Formula & Space group & System & Method & Remark & Result \\
\hline
hexagonal silicon carbide & P6$_{3}$mc & S on the C sublattice at the Si-terminated core of the Frank partial dislocation of vacancy character, 4H, 1/4[0001] Burgers vector, ⟨11-20⟩ line, (0001) fault, lowest core configuration found, one defect per 12.3 Å of dislocation line & HSE06 on r2SCAN geometries & not checked against measurements & ground-state charge of the core-segregated defect with E$_{F}$ at the middle of the band gap 2 e; equilibrium charge state q in the bulk for E$_{F}$ = E$_{VBM}$ + E$_{g}$/2 2 e; (+2/0) transition level above the bulk valence band maximum for the defect at the dislocation core 1.77 eV; ε(+2/+1) − E$_{VBM}$ in the bulk 2.59 eV; ε(+1/0) − E$_{VBM}$ in the bulk 2.79 eV \\
hexagonal Ta$_{2}$AlC & P6$_{3}$/mmc & vanadium dopant on an Al site & r2SCAN meta-GGA & not checked against measurements & V impurity formation energy, referenced to bulk V and bulk Al 0.98 eV \\
wurtzite gallium nitride & P6$_{3}$mc & interstitial F atom neighboring a Cd dopant on a Ga site, charge -1, C1 but nearly Cs symmetry, local vibrational mode: the 2nd highest of 8, mostly of atoms other than the defect's F & RPBE at r2SCAN's lattice & - & ω$_{harm}$ 784 cm⁻¹ \\
amorphous InGaZnO$_{4}$ with 6.9 OH/nm² & - & band of the rock of CH3 bonded to C (mixed with the C-C stretch of CH3 bonded to C; the lower in wavenumber of 2 such; one mode per cell) at the reacting site before the step O-H* + O-SiH2(NEt2)* → (O)2SiH2* + HNEt2 (earlier: SiH2(NEt2)2 binds at O-H and loses NEt2 as HNEt2), A$_{cell}$ = 1.2 nm² & rev-vdW-DF2 & such values missed their lab check in r2SCAN+rVV10; one small patch, and a learned potential made the glass & harmonic vibrational wavenumber ν̃ 1064 cm⁻¹ \\
sinoite (disilicon dinitride oxide) & - & antisite N on the O sublattice neighboring antisite N on the O sublattice, charge +1, spin 1/2, about Cs symmetry, nucleus: Si with 4 N at 1.69 to 1.84 Å, 2.7 Å from the atom with the most spin, mean of 2 alike & r2SCAN on HSE06 geometries & the isotropic part lacks core polarization & Si-29 contact hyperfine constant 13.9 MHz; anisotropic part b of the silicon-29 hyperfine interaction (where A∥ = a + 2b) -0.91 MHz \\
N on O's site with added H near the interface of amorphous Al2O3 on amorphous InGaZnO4 & - & 2.7 Å into the amorphous Al2O3 from interface 1 & HSE06 hybrid DFT & one site in one model; includes a wider rearrangement of the stack; not checked against measurements & E$_{b}$(H) referenced to H interstitial 5.2 Å inside a-Al$_{2}$O$_{3}$, bound > 0, E$_{F}$ = E$_{C}$ of a-InGaZnO$_{4}$ 0.54 eV \\
amorphous InGaZnO_x (In/Ga/Zn molar ratio 1/1/4) & - & In atom (bonded to 5 O; to 6 O without the defect; 3.49 Å from the defect) at interstitial H (charge -1; as a hydroxyl; nearest metals Zn at 2.4 Å, Ga at 2.6 Å, Zn at 2.6 Å, Ga at 2.7 Å and Zn at 2.8 Å) & r2SCAN meta-GGA & not checked against measurements; a learned potential made the glass; the structure isn't a minimum in HSE06; it may ionize in a larger cell; metals trap two of the electrons, and in HSE06 such forms are almost never as stable as charge +1; includes a lasting rearrangement of the glass; without the cell's charged background, about 0.2 eV higher per unit of positive charge; with the core hole its sign may differ & In 1s XPS binding energy shift (initial-state approximation) referenced to the mean of all In sites in the defect-free film -0.06 eV; In 1s binding energy shift in the initial-state approximation, relative to the same atom without the defect 0.14 eV \\
capacitor at V = 0 (film: wurtzite Zn$_{0.67}$Mg$_{0.33}$O (0001), both electrodes: ZrN (111) with Zr termination) & - & 8 cation planes, ordered alloy, rarer cation in zigzag chains, ZrN (rock salt) strained to fit, one domain, plane index increasing along P from the interface it points away from & r2SCAN+rVV10 & not checked against measurements; an interface reacted & out-of-plane polar off-centering of cations relative to anions in cation plane 7 0.63 Å; out-of-plane polar off-centering of cations relative to anions in cation plane 8 -1.99 Å \\
clean (0001) facet of α-Al$_{2}$O$_{3}$ & - & ligand transfer O* + BF3 → O-BF2* + F*, which hands F to a top Al atom (originally bonded to 3 O), A = 1.37 nm² per surface cell & ωB97M-V//r2SCAN+rVV10 & not checked against measurements & adsorption energy before reaction (negative if bound) -1.74 eV \\
HZO & Pc & F dopant on an O site neighboring a F dopant on an O site, polar orthorhombic phase, Hf and Zr in alternate (001) planes, charge +1, spin 1/2, on the O site with 1 Hf and 2 Zr at a mean 2.11 Å and the O site with 2 Hf and 1 Zr at a mean 2.11 Å, about C1 symmetry, nucleus: O with 2 Hf at 2.02 to 2.15 Å and 1 Zr at 2.14 Å, 3.52 Å from the atom with the most spin & r2SCAN on HSE06 geometries & this charge is never the stable one; in a test radical the isotropic part was over 25% off the all-electron value & isotropic hyperfine interaction with the oxygen-17 nucleus -18.4 MHz; uniaxial hyperfine constant b of the oxygen-17 nucleus (A∥ = a + 2b) -2.52 MHz \\
gas-phase dissociative ionization of the TiCl$_{4}$–pyridine complex to TiCl$_{4}$⁺, free neutral pyridine and 2 electrons & - & py: pyridine & ωB97M-V//ωB97X-D3(BJ) & not checked against measurements & thermochemical threshold at 0 K 11.97 eV \\
one Mg adatom at the triangular-microfaceted B step of the Ti(0001) surface & - & - & transition-state theory on RPBE with PBEsol's prefactor & the same calculation in r2SCAN+rVV10 missed its lab check on barriers; the prefactor is assumed, and may be tenfold off & exchange rate per path for step descent at 25 °C 110 s⁻¹; exchange rate per path for step descent at 100 °C 13000 s⁻¹; exchange rate per path for step descent at 250 °C 3.2e+06 s⁻¹; exchange rate per path for step descent at 400 °C 6.8e+07 s⁻¹ \\